tetragonal MoSi2(110) (Mo/Si-terminated) with F in a subsurface interstitial site, 1.9 × 10¹⁴ F atoms/cm², most stable position in the 2.15–4.3 Å depth range
functional: rev-vdW-DF2
remark: metastable, as a structure with a displaced host atom lies over 1 eV lower
F z-coordinate relative to the top atoms of the clean slab (positive towards vacuum): -2.86 Å
distance from the fluorine atom to its nearest silicon neighbor: 1.79 Å
distance from the fluorine atom to its nearest molybdenum neighbor: 2.15 Å
net Bader charge of F: -0.93 e

interstitial F in the subsurface region of the Si-terminated C49 TiSi2(021) surface, axes a < c < b, the most weakly bound atom of an adsorbed layer of 4.9 F atoms/nm² (4 per cell), with the others left on the surface, most stable site 2.37 to 4.73 Å deep
functional: rev-vdW-DF2
remark: the real surface would probably be partly covered by its own adatoms
F z-coordinate relative to the top atoms of the clean slab (positive towards vacuum): -3.82 Å
distance from the fluorine atom to its nearest silicon neighbor: 1.76 Å
distance from the fluorine atom to its nearest titanium neighbor: 2.15 Å
distance from F to its nearest F neighbor in the adlayer: 4.74 Å
net Bader charge of F: -0.97 e